DFT results

1. Ni2B (dinickel boride) in I4/mcm: r²SCAN + Boltzmann transport with electron-phonon scattering (remark: this method missed its lab check) a-axis phonon-limited resistivity at 295 K 9.47 μΩ-cm, ρph along the c axis at 295 K 6.06 μΩ-cm, phonon-limited ρ (295 K, from direction-averaged σ) 7.98 μΩ-cm, electron mean free path at 295 K, ρλ/ρph 9.70 nm